Computed values

HfTaSSe3 [Cm] was studied in PBE+D3(BJ), where its DOS near EF (about ±0.4 eV) equals 0.350 states/eV per atom.
Zr8C3N5 [#35] was studied in PBE, where its DOS near EF (about ±0.4 eV) equals 0.265 states/eV per atom.
A neutral Se vacancy defect (next to 3 W) in NbWS2Se2 [#156] (supercell of 24 atoms) was studied in PBE+D3(BJ), where its DOS near EF (about ±0.4 eV) equals 0.444 states/eV per atom.
A neutral Al vacancy defect in Li-Pd-Al compound Li2PdAl [#216] (supercell of 64 atoms) was studied in PBE, where its DOS near EF (about ±0.4 eV) equals 0.371 states/eV per atom.
Within TPSS, Hf on the Ti site in Heusler TiNi2In (x_Hf = 25%) is found to have a DOS near EF (about ±0.4 eV) of 0.753 states/eV per atom.
Within PBE, a neutral Si vacancy defect (site 2 of 4) in zirconium titanium silicide ZrTi3Si4 [#6] (supercell of 32 atoms) is found to have a DOS near EF (about ±0.4 eV) of 0.553 states/eV per atom.
Within LDA, Nb substituting for Ti in TiMoN2 [P-6m2] (11.1% Nb) is found to have a DOS near EF (about ±0.4 eV) of 0.305 states/eV per atom.
A neutral N interstitial in Hf2Ti3CN4 [#160] (supercell of 40 atoms) was studied in PBEsol, where its DOS near EF (about ±0.4 eV) equals 0.334 states/eV per atom.
Cl on the O site (site 4 of 4) in hafnium tungsten oxide HfWO4 [#7] (sublattice concentration 1/16) was studied in PBE, where its DOS near EF (about ±0.4 eV) equals 0.351 states/eV per atom.
Within PBE, Ti on the Mn site (next to 4 Ni and 8 Pd) in Mn-Pd-Ni compound Mn2Pd3Ni3 [#115] (sublattice concentration 1/8) is found to have a DOS near EF (about ±0.4 eV) of 0.865 states/eV per atom, a degree of spin polarisation around EF of -16.67 %, a total magnetic moment per cell of 34.6 Bohr magnetons and a maximum local spin moment of 3.792 Bohr magnetons.
Neutral antisite Zn on the Au sublattice in beta′-AuZn (supercell of 32 atoms) was studied in PBEsol, where its DOS near EF (about ±0.4 eV) equals 0.231 states/eV per atom.
Hf on the Zr site in zirconium titanium nitride ZrTiN2 [#166] (x_Hf = 25%) was studied in PBEsol, where its DOS near EF (about ±0.4 eV) equals 0.362 states/eV per atom.
Within PW91, Ge3Sn2Si3 [#8] is found to have a DOS near EF (about ±0.4 eV) of 0.075 states/eV per atom.
Within PBEsol, the manganese vanadium oxide MnVO4 [#65] is found to have a DOS near EF (about ±0.4 eV) of 0.446 states/eV per atom, a degree of spin polarisation around EF of -19.59 % and a maximum local spin moment of 2.259 Bohr magnetons.
the Ni-Mn-Al compound Ni2MnAl [#123] was studied in PBE, where its DOS near EF (about ±0.4 eV) equals 0.553 states/eV per atom, its degree of spin polarisation around EF equals -35.63 % and its maximum local spin moment equals 3.217 Bohr magnetons.
rock-salt HfC [#225] was studied in revPBE, where its DOS near EF (about ±0.4 eV) equals 0.139 states/eV per atom.
Ga substituting for Si (site 4 of 9) in GeSi9C4 [Cm] (1 in 18) was studied in PBEsol (remark: doubtful: it relaxed to a cell whose proportions differ from the given one's by over 8%), where its DOS near EF (about ±0.4 eV) equals 0.129 states/eV per atom.
Within PBEsol, a neutral Ir vacancy defect (6-fold site) in scandium iridium silicide Sc4Ir7Si6 [#229] (supercell of 34 atoms) is found to have a DOS near EF (about ±0.4 eV) of 0.477 states/eV per atom.
B2 ZrRu [#221] was studied in WC, where its DOS near EF (about ±0.4 eV) equals 0.371 states/eV per atom.
Se on the P site (next to 1 Ga and 3 In) in In2GaP2Bi [#156] (with 25% selenium and -1% equibiaxial strain parallel to (0001) in the ordered crystal's frame) was studied in LDA (VWN), where its DOS near EF (about ±0.4 eV) equals 0.253 states/eV per atom.
Within r²SCAN, F on the O site (next to 2 Mn) in barium manganese iron oxide Ba2MnFeO6 [#123] (x_F = 8.33%) is found to have a DOS near EF (about ±0.4 eV) of 0.133 states/eV per atom, a degree of spin polarisation around EF of 75.19 %, a total magnetic moment per cell of 14.98 Bohr magnetons and a maximum local spin moment of 3.320 Bohr magnetons.
Within PBE, B2 PdMn is found to have a DOS near EF (about ±0.4 eV) of 0.587 states/eV per atom and a maximum local spin moment of 3.896 Bohr magnetons. When PdMn (CuAuI type, P4/mmm) is measured, the ordered moment is 4.4 μB (for Mn, 298 K, neutron diffraction).
Within SCAN, NbPt2Al3 [Pmc21] is found to have a DOS near EF (about ±0.4 eV) of 0.427 states/eV per atom.
A neutral P interstitial in In2PSb [#160] (supercell of 28 atoms) was studied in WC, where its DOS near EF (about ±0.4 eV) equals 0.137 states/eV per atom.